With r²SCAN, we obtain for BaGaAl (C2) an average Ba Bader charge of 1.18 e, an average Ga Bader charge of -1.27 e and an average Al Bader charge of 0.10 e.

With r2SCAN+rVV10, we obtain for monoclinic Cs2MgZn2S4 (C2/m) an average Cs Bader charge of 0.79 e, an average Mg Bader charge of 1.70 e, an average Zn Bader charge of 0.90 e and an average S Bader charge of -1.27 e.

Calculations on monoclinic NiCo2O6 (C2/m) with r2SCAN+U+rVV10 yield an average Ni Bader charge of 1.55 e, an average Co Bader charge of 1.69 e and an average O Bader charge of -0.82 e.

Calculations on orthorhombic Hf4Zn3Ga (Pmmm) with r²SCAN yield an average Hf Bader charge of 1.01 e, an average Zn Bader charge of -0.95 e and an average Ga Bader charge of -1.21 e.

With r²SCAN, we obtain for rhombohedral ScZn17Al (R3m) an average Sc Bader charge of 1.51 e, an average Zn Bader charge of -0.12 e and an average Al Bader charge of 0.58 e.

With r2SCAN+rVV10, we obtain for monoclinic Rb2BaPaSe4 (P2/m) an average Rb Bader charge of 0.79 e, an average Ba Bader charge of 1.42 e, an average Pa Bader charge of 2.12 e and an average Se Bader charge of -1.28 e.

Calculations on rhombohedral Mg16AgAl12 (R3m) with r²SCAN yield an average Mg Bader charge of 1.39 e, an average Ag Bader charge of -1.16 e and an average Al Bader charge of -1.76 e.

With r2SCAN+rVV10, we obtain for monoclinic PtCrSe4 (C2/m) an average Pt Bader charge of 0.16 e, an average Cr Bader charge of 1.21 e and an average Se Bader charge of -0.34 e.

Calculations on monoclinic AuAsOS (P21) with r²SCAN yield an average Au Bader charge of 0.15 e, an average As Bader charge of 1.52 e, an average O Bader charge of -1.21 e and an average S Bader charge of -0.46 e.

With r²SCAN, we obtain for cubic NdPt4Ge12 (Im-3) an average Nd Bader charge of 1.67 e, an average Pt Bader charge of -1.01 e and an average Ge Bader charge of 0.20 e.

With r²SCAN, we obtain for monoclinic Ca2SnIrO6 (P21/c) an average Ca Bader charge of 1.60 e, an average Sn Bader charge of 2.53 e, an average Ir Bader charge of 1.77 e and an average O Bader charge of -1.25 e.

With r²SCAN, we obtain for monoclinic LaRhSn3 (P2/m) an average La Bader charge of 1.53 e, an average Rh Bader charge of -1.12 e and an average Sn Bader charge of -0.14 e.